Calculations on YLuGe$_{2}$O$_{7}$ (C2, monoclinic) with MACE-MPA-0 (machine-learned potential) yield a volume of 14.1 Å³/atom.

Calculations on HgGePAs (Cc) with HSE06 yield a volume of 23.7 Å³/atom.

With r2SCAN, we obtain for Hg$_{2}$Zn$_{3}$Te$_{5}$ (R3m, rhombohedral) a volume of 31.2 Å³/atom.

Calculations on K$_{2}$LiAgSe$_{2}$ (P$\bar{4}$m2, tetragonal) with vdW-DF2 yield a volume of 27.6 Å³/atom.